Simulation summary

According to HISS, interstitial-type O defect near the boundary of non-crystalline Al₂O₃ on non-crystalline InGa₃Zn₂O₈ (5.4 Å from interface 1 in a-Al₂O₃, coordinated by 1 Al and 1 O in the 0 charge state and by 3 Al in the -2 charge state) (remark: one site in one model; the same calculation in HSE06 missed its lab check) has an effective correlation energy U (charge -1) of -1.66 eV. At the LAK on r2SCAN geometries level, an In atom (bonded to 6 O; 3.86 Å from the defect) at an O vacancy holding one H (charge +1; as H on metal; the missing O was bonded to 1 In and 2 Ga; nearest metals Ga at 1.9 Å, Ga at 2.2 Å, In at 2.8 Å, In at 3.4 Å and In at 3.5 Å) in amorphous In-Ga-Zn-O (In:Ga:Zn = 3:1:1) (remark: such values missed their lab check, which had only other elements; a learned potential made the glass) shows a quadrupole coupling C_Q of ¹¹⁵In of -191 MHz. At the optB86b-vdW on r2SCAN geometries level, vacancy-mediated migration of aluminum in orthorhombic ZrSi₂ (Cmcm) (on Si's site, paired with a Si vacancy, axes c < a < b) (remark: not checked against measurements) shows a solute-vacancy binding energy (positive if they attract) of -0.08 eV. At the HSE06+rVV10 on r2SCAN+rVV10 geometries level, isolated Re atom on free-standing monolayer 1H-MoS₂ with one ring bounded by three vacant S columns (remark: the same calculation in r2SCAN+rVV10 missed its lab check; a lower state that displaces an atom of the sheet isn't counted) shows a binding energy (at its deepest site, against the free atom, positive if bound) of 6.21 eV and an energy relative to an adatom on the pristine sheet (at its deepest site) of -4.89 eV. According to r2SCAN+rVV10, the reaction Ga-O + HF → Ga-F + H-O of one molecule with one Ga-O bond in amorphous Ga₂O₃ network (one bond selected for low ETS, r = 1.79 Å, CN(attacked Ga) = 4 O, CN(leaving O) = 2 Ga, θ(Ga–O–Ga) = 103°) (remark: this method missed its lab check on reaction energies; a learned potential made the glass; other bonds change too; the search is unsure in glasses with a metal; the molecule falls apart with next to no barrier; the attacked bond doesn't fully break) has a reaction energy (from the free gas and the empty glass, negative if favourable) of -1.58 eV. At the HSE06 (partly with r2SCAN force constants) + T-matrix and Boltzmann transport level, P on O's site in monoclinic HfO2 (P21/c) (threefold O site, charge +1, P relaxed off the site, like an interstitial beside a vacancy, no free-carrier scattering, 1e20 defects/cm³) (remark: the same calculation in r2SCAN missed its lab check on dopants that give free carriers; the host's anharmonic force constants fit less well than usual) shows a mean phonon-defect scattering rate from the mass change alone (1.5 THz) of 0.0088 ns⁻¹, a mean phonon-defect scattering rate from the mass change alone (2 THz) of 0.028 ns⁻¹, a mean phonon-defect scattering rate from the mass change alone (3 THz) of 0.19 ns⁻¹, a mean phonon-defect scattering rate from the mass change alone (4 THz) of 1.9 ns⁻¹, a mean phonon-defect scattering rate from the mass change alone (6 THz) of 15 ns⁻¹ and a mean phonon-defect scattering rate from the mass change alone (8 THz) of 25 ns⁻¹. According to PBEsol ΔSCF on HSE06 geometries, an O atom (bonded to 3 Al at 1.75 to 2.02 Å; 2.8 Å from the defect's centre; 3.1 Å into the amorphous Al2O3 from the interface) at an O vacancy (charge 0; 2.0 Å into the amorphous Al2O3 from the interface) in a stack of non-crystalline Al₂O₃ layer over a non-crystalline InGaZnO₄ underlayer (remark: atoms' shifts narrowly missed their lab check; one small model of the interface; includes a wider rearrangement of the stack) has a final-state (screening) part of the O 1s shift (relative to the mean line inside the amorphous Al2O3 without the defect) of -0.23 eV. According to PBEsol, centrosymmetric orthorhombic (Pbcn) Hf₀.₅Zr₀.₅O₂ with Y dopants on 6.25% and Ta dopants on 6.25% of the metal sites (-2% biaxial strain relative to the polar phase's (001) plane, lowest-energy orientation for this phase, one Hf₁₄Zr₁₄Y₂Ta₂O₆₄ SQS cell) (remark: not checked against measurements) has a shortest edge of the pseudocubic cell of 4.943 Å, a middle edge of the pseudocubic cell of 5.142 Å and a longest edge of the pseudocubic cell of 5.730 Å.